Calculated properties

We ran r2SCAN+rVV10 on SiF4 adsorbed on Ge(100)-(2×1), with one OH and one H on each dimer, and every OH on the same side of the row (coverage 0.78 per nm², intact) and found that its shortest bond from adsorbate Si to surface O is 1.88 Å, its closest H···F hydrogen-bonding contact, surface O-H as donor is 2.05 Å and its largest change in Si-F bond length on adsorption is 0.065 Å.